Crystal & Symmetry & System & Theory & Remark & Result \\
\hline
Mn2Pd4SiGe & Amm2, no. 38 & ferromagnetic (100) sheets with alternating magnetization & MS-B86bl & - & net magnetization 0.01 Bohr magnetons per atom \\
CTe2 & Pnma, no. 62 & - & r²SCAN+D3(BJ) & - & conduction-band effective mass 0.83 m_0 \\
CuZn5Ga4 & R-3m, no. 166 & - & GGA-PBEsol & - & formation energy from the elements 0.03 eV atom⁻¹ \\
Zr3Ti3Ir2 & R32, no. 155 & - & PBEsol+SOC & doubtful: it includes the strain energy of another functional's geometry & formation energy from the elements -0.49 eV atom⁻¹ \\
CaPdGa & P2_1/c, no. 14 & - & N12 & - & density of states N(E) averaged over approximately EF ± 0.4 eV 0.431 states/eV per atom \\
NiSe2 & P6_3/mmc, no. 194 & - & HSE & doubtful: it includes the strain energy of another functional's geometry & relative energy (pyrite phase = 0) 71.76 meV/atom \\
AlGaS2Te & Pmm2, no. 25 & sheared by +4.5% between the [100] and [001] axes & TM & - & hole eff. mass (directional harmonic avg.) 2.106 m_0 \\
LuAuOS & Cmme, no. 67 & - & SevenNet-0 (machine-learned potential) & without LO-TO splitting & highest Γ-point phonon frequency 498 cm⁻¹ \\